the Zn0.75Cd0.25S0.8125Te0.1875/Zn0.625Cd0.0625Mg0.3125S0.4375Se0.5625 heterojunction, coherently strained to (001)-oriented GaAs was studied in HSE06 with spin–orbit coupling, where its conduction band offset (Zn0.625Cd0.0625Mg0.3125S0.4375Se0.5625 relative to Zn0.75Cd0.25S0.8125Te0.1875) equals 0.288 eV, its valence band offset (Zn0.75Cd0.25S0.8125Te0.1875 relative to Zn0.625Cd0.0625Mg0.3125S0.4375Se0.5625) equals 0.465 eV, its theoretical band gap of Zn0.75Cd0.25S0.8125Te0.1875 equals 2.12 eV and its theoretical band gap of Zn0.625Cd0.0625Mg0.3125S0.4375Se0.5625 equals 2.87 eV.
Within HSE06 with spin–orbit coupling, AlSb/InAs0.6875Sb0.3125 on AlSb(001) (remark: a layer has next to no gap) is found to have a conduction band offset (InAs0.6875Sb0.3125 relative to AlSb) of -1.38 eV, a valence band offset (AlSb relative to InAs0.6875Sb0.3125) of -0.160 eV and a theoretical band gap of AlSb of 1.54 eV.
the In0.4375Ga0.5625P0.1875Sb0.8125/In0.75Ga0.25As0.5625Sb0.4375 heterojunction, coherently strained to (001)-oriented In0.1875Ga0.8125Sb was studied in HSE06 with spin–orbit coupling, where its conduction band offset (In0.75Ga0.25As0.5625Sb0.4375 relative to In0.4375Ga0.5625P0.1875Sb0.8125) equals -0.394 eV, its valence band offset (In0.4375Ga0.5625P0.1875Sb0.8125 relative to In0.75Ga0.25As0.5625Sb0.4375) equals 0.188 eV, its theoretical band gap of In0.4375Ga0.5625P0.1875Sb0.8125 equals 0.325 eV and its theoretical band gap of In0.75Ga0.25As0.5625Sb0.4375 equals 0.119 eV.
Within HSE06 with spin–orbit coupling, the AlAs1−xSbx (x = 0.5625)/InAs1−xPx (x = 0.125) heterojunction, coherently strained to (001)-oriented In0.5Al0.5As is found to have a conduction band offset (InAs0.875P0.125 relative to AlAs0.4375Sb0.5625) of -0.998 eV, a valence band offset (AlAs0.4375Sb0.5625 relative to InAs0.875P0.125) of -0.0180 eV, a theoretical band gap of AlAs0.4375Sb0.5625 of 1.46 eV and a theoretical band gap of InAs0.875P0.125 of 0.448 eV.
Within HSE06 with spin–orbit coupling, the InxGa1−xP (x = 0.5)/In0.5Al0.25Ga0.25As0.125P0.875 heterojunction, coherently strained to (001)-oriented GaAs is found to have a conduction band offset (In0.5Al0.25Ga0.25As0.125P0.875 relative to In0.5Ga0.5P) of 0.103 eV, a valence band offset (In0.5Ga0.5P relative to In0.5Al0.25Ga0.25As0.125P0.875) of 0.0232 eV, a theoretical band gap of In0.5Ga0.5P of 1.94 eV and a theoretical band gap of In0.5Al0.25Ga0.25As0.125P0.875 of 2.07 eV.
the AlxGa1−xAs (x = 0.125)/In0.25Ga0.75As0.9375P0.0625 heterojunction, coherently strained to (001)-oriented GaAs was studied in HSE06 with spin–orbit coupling, where its conduction band offset (In0.25Ga0.75As0.9375P0.0625 relative to Al0.125Ga0.875As) equals -0.279 eV, its valence band offset (Al0.125Ga0.875As relative to In0.25Ga0.75As0.9375P0.0625) equals -0.142 eV, its theoretical band gap of Al0.125Ga0.875As equals 1.44 eV and its theoretical band gap of In0.25Ga0.75As0.9375P0.0625 equals 1.02 eV.
Within HSE06 with spin–orbit coupling, the InAs/InxAl1−xAs (x = 0.6875) heterojunction, coherently strained to (001)-oriented In0.625Al0.375As is found to have a conduction band offset (In0.6875Al0.3125As relative to InAs) of 0.429 eV, a valence band offset (InAs relative to In0.6875Al0.3125As) of 0.242 eV, a theoretical band gap of InAs of 0.319 eV and a theoretical band gap of In0.6875Al0.3125As of 0.990 eV.
Within HSE06 with spin–orbit coupling, the GaAs/ZnxCd1−xSe (x = 0.8125) heterojunction, coherently strained to (110)-oriented Ge (remark: this method failed a lab check: barrier for electrons) is found to have a conduction band offset (Zn0.8125Cd0.1875Se relative to GaAs) of -0.0787 eV.
Within HSE06 with spin–orbit coupling, Hg0.625Zn0.375S/Hg0.3125Cd0.6875Se on InP(001) is found to have a conduction band offset (Hg0.3125Cd0.6875Se relative to Hg0.625Zn0.375S) of -0.0606 eV, a valence band offset (Hg0.625Zn0.375S relative to Hg0.3125Cd0.6875Se) of -0.284 eV, a theoretical band gap of Hg0.625Zn0.375S of 1.07 eV and a theoretical band gap of Hg0.3125Cd0.6875Se of 0.726 eV.
MgSe/MgS0.125Se0.875 on MgSe(001) was studied in HSE06 with spin–orbit coupling, where its conduction band offset (MgS0.125Se0.875 relative to MgSe) equals -0.00299 eV, its valence band offset (MgSe relative to MgS0.125Se0.875) equals 0.0195 eV, its theoretical band gap of MgSe equals 3.52 eV and its theoretical band gap of MgS0.125Se0.875 equals 3.54 eV.
Within a dielectric-dependent hybrid with spin–orbit coupling, the BiAlxLu1−xO3 (x = 0.75)/KNbxSb1−xO3 (x = 0.25) heterojunction, coherently strained to (001)-oriented KNb0.25Sb0.75O3 (remark: this method failed a lab check: barrier for electrons) is found to have a conduction band offset (KNb0.25Sb0.75O3 relative to BiAl0.75Lu0.25O3) of -0.752 eV.
the In0.125Ga0.875P0.75Sb0.25/AlAs heterojunction, coherently strained to (001)-oriented AlAs was studied in HSE06 with spin–orbit coupling, where its conduction band offset (AlAs relative to In0.125Ga0.875P0.75Sb0.25) equals -0.191 eV, its valence band offset (In0.125Ga0.875P0.75Sb0.25 relative to AlAs) equals 0.703 eV, its theoretical band gap of In0.125Ga0.875P0.75Sb0.25 equals 1.48 eV and its theoretical band gap of AlAs equals 1.99 eV.